Calculated properties

[PBEsol (partly with r2SCAN force constants) + T-matrix and Boltzmann transport] sapphire (Al2O3), phosphorus on the aluminum site, isotropic average, with 1e20 neutral defects per cm³ (remark: the same calculation in r2SCAN missed its lab check): lattice thermal conductivity reduction at 300 K = 21 %, increase in thermal resistivity at 300 K = 7.2 m K/kW
[r2SCAN ΔSCF] amorphous In-Ga-Zn-O (In:Ga:Zn = 1:3:6), O atom (neighbours Ga at 1.82 Å (which has 4 O), Zn at 1.98 Å (4 O), Zn at 2.16 Å (4 O), Zn at 2.19 Å (5 O); 2.8 Å from the defect) at an O vacancy holding one H (charge +1; as H on metal; the missing O was bonded to 2 Ga and 2 Zn; nearest metals Ga at 1.9 Å, Zn at 2.1 Å, Zn at 2.5 Å, Ga at 3.0 Å and Zn at 3.1 Å) (remark: not checked against measurements; a learned potential made the glass; without the cell's charged background, about 0.2 eV higher per unit of positive charge): O 1s core-level binding energy shift relative to the O average in the defect-free film = -0.23 eV
[rev-vdW-DF2] O2 adsorbed on bare cubic TaN(100), distorted, coverage 0.65 per nm², reacted: split into 2 × O (on Ta), 1 O-O bond opened (remark: the same calculation in r2SCAN+rVV10 missed its lab check; the thin slab distorts; the surface is metastable, as it has a lower form; other products may be lower): energy of reactive adsorption from the gas phase, negative for exothermic adsorption = -8.18 eV
[PBE0-D3(BJ)] gas-phase reaction Co(acac)2 → Co(acac) + acac, acac: acetylacetonato (remark: not checked against measurements): BDE at 298 K = 443.5 kJ/mol, entropy of reaction, ΔS_rxn (T = 298 K, P = 1 bar) = 212 J/(mol K)
[r2SCAN with HSE06 band edges] GeSi3 (space group P-4m2), interstitial titanium, atomically ordered alloy, growth limit most favourable to defect formation, titanium chemical potential of -1.66 eV measured from the element (remark: not converged with the cell's size; a lower state may be missing; not checked against measurements): E_form at the VBM (q = 0) = 3.15 eV
[HSE06 on r2SCAN+rVV10 geometries] zinc blende Al0.83Sc0.17N doped with 8.33% Gd on the cation sites, zero stress, one Al36Sc8Gd4N48 special quasirandom structure (SQS) (remark: not checked against measurements): energy difference from the wurtzite phase, E − E_wurtzite = 88.2 meV per formula unit
[r2SCAN+rVV10] freestanding Hf0.5Zr0.5O2 membrane with (001) faces and 4 cation layers, derived from the polar oIII polymorph (Pca2_1), bulk polarization along c, layer-by-layer Hf/Zr ordering, no adsorbates, face labels follow the as-cut polarization (remark: not checked against measurements; the film left that phase as it relaxed, and what it became depends on the search): half the slab's total excess 2D stress along the 5.04 Å lattice vector (tensile positive) = 1.53 N/m, excess stress per surface transverse to the 5.04 Å cell edge (positive values tensile) = 4.35 N/m, absolute off-diagonal in-plane component of the excess stress tensor per face, with one axis along the 5.04 Å cell edge = 5.57 N/m
[HSE06 ΔSCF on r2SCAN+rVV10 geometries] chlorine-passivated Si(100)-2×1 surface with a single Cl on every dimer atom, Cl atom (bonded to Si of the surface; Cl-surface Si 2.08 Å) of reacted Cl2 (split into 2 × Cl (on Si)), θ = 0.85 nm⁻² (remark: other products may be lower): Cl 2p3/2 BE (vs. E_vac of the adsorbate-free surface, one-point calibration to experiment) = 204.43 eV
[r2SCAN + a Boltzmann size-effect model] C49 HfSi2 (space group Cmcm), grain-boundary-free, perfectly rough surfaces (p = 0), orientationally averaged (remark: not checked against measurements; its bulk resistivity comes from a calculation that missed its lab check): thin-film resistivity at 295 K and 5 nm thickness = 46.3 μΩ-cm, thin-film resistivity at 295 K and 10 nm thickness = 34.0 μΩ-cm, thin-film resistivity at 295 K and 20 nm thickness = 27.3 μΩ-cm, thin-film resistivity at 295 K and 50 nm thickness = 23.1 μΩ-cm
[RPBE//r2SCAN+rVV10] bare monoclinic HfO2(-111), reaction Hf(NMe2)4 → Hf(NMe2)3* + NMe2* (dissociative adsorption), 1.31 nm² cell (remark: not checked against measurements; other bonds change too): overall reaction energy, from the separated reactants to the product = 0.41 eV
[HSE06 on r2SCAN geometries] amorphous In-Ga-Zn oxide (In:Ga:Zn = 5:1:6), O atom (neighbours Zn at 1.94 Å (which has 4 O), Zn at 2.07 Å (5 O), Zn at 2.15 Å (5 O), In at 2.19 Å (5 O); 2.54 Å from the defect) at interstitial H (charge 0; as H on metal; nearest metals Zn at 1.8 Å, Zn at 1.8 Å, Zn at 1.8 Å, In at 2.9 Å and Zn at 3.3 Å) (remark: a learned potential made the glass; the structure isn't a minimum in HSE06; this form is never the stable one in HSE06): s-projected atomic spin population (PAW sphere) = 0.005 electrons, p component of the local spin magnetization in the PAW sphere = 0.138 electrons
[r2SCAN-D4/SMD//B3LYP-D4 with 12 explicit outer waters] the aqueous equilibrium [TiO(H2O)5]²⁺ + C5H8O2 ⇌ [Ti(C5H7O2)(OH)(H2O)3]²⁺ + 2 H2O, ligand, in any protonation state: acetylacetonate (remark: not checked against measurements, and ωB97M-V/SMD's mean absolute error on binding constants is 1.8 log units): log K at 25 °C = 9.6
[PBEsol] Σ19 (116)[1-10] STGB in fcc Rh (remark: not checked against measurements): work of separation of the interface = 4.57 J/m^2
[r2SCAN ΔSCF] InGaZnO4 (space group P2/m), nitrogen–aluminum defect pair (N_O–Al_Zn), Ga and Zn ordered in rows, charge 0, on the O site with 2 Ga at 1.89 to 1.90 Å and 2 Zn at 1.99 to 2.34 Å, atom: N with 2 Ga at 1.89 Å, 1 Zn at 1.95 Å and 1 Al at 1.99 Å, part of the defect (remark: such values missed their lab check): N 1s core-level shift with respect to N_O in the -1 charge state = 0.76 eV, initial-state contribution to the N 1s core-level shift relative to substitutional N on the O site in charge state -1 = 0.60 eV, final-state screening term in ΔE_B(N 1s) relative to N_O(q = -1) = 0.16 eV
[PBEsol] Ba-substituted Ruddlesden-Popper Sr3Ti2O7 (2 Ba on Sr sites per 2 f.u.), lowest arrangement found, stress-free, space group I4/mmm, the ideal Ruddlesden-Popper cell's axes a ≤ b, single domain at 0 K and fixed strain (remark: the same calculation in r2SCAN+rVV10 missed its lab check; functionals disagree over twofold along one direction): smallest principal static dielectric constant ε_s,min = 32.0, middle eigenvalue of ε_static = 371, static dielectric constant κ along the highest-permittivity principal axis = 398
[r2SCAN+rVV10] Sn-doped monoclinic HfO2 (P21/c) with 6.25% of cation sites substituted, in-plane lattice fixed to the polar phase's (111) plane at 0% biaxial strain, most stable orientation of this phase, one Hf30Sn2O64 special quasirandom structure (remark: the monoclinic phase is strongly distorted): average AIM (Bader) charge of Sn = 2.60 e, average AIM (Bader) charge of Hf = 2.73 e, average AIM (Bader) charge of O = -1.36 e